First-principles data

formula, symmetry, system, method, remark, result
Ge5Sn, I-4m2, -, DFT (PBE), doubtful, density of states N(E) averaged over approximately E_F ± 0.4 eV 0.072 states/eV per atom
hcp cobalt(0001) surface, -, 4.0 Å film, DFT (PBEsol), -, average nearest-neighbour interatomic distance 2.359 Å; vertical distance between the film's topmost and bottommost nuclei 1.887 Å; shortest nearest-neighbor distance 2.359 Å